DFT results

| Formula | Symmetry | Case | Functional | Remark | ΔEf [eV atom⁻¹] |
|---|---|---|---|---|---|
| ordered Ga0.875Al0.125Sb0.25P0.125As0.625 | #6 | - | PBEsol | - | -0.26 |
| ordered Sb2Se1.5Te1.5 | #6 | - | LDA | doubtful: it includes the strain energy of another functional's geometry | -0.12 |
| ordered WS1.5Se0.5 | #8 | two-dimensional crystal, 1L nanosheet | PBE+D3(BJ) | - | -0.74 |
| In3Al3P3Sb2As | #157 | - | LAK | doubtful: it includes the strain energy of another functional's geometry | -0.33 |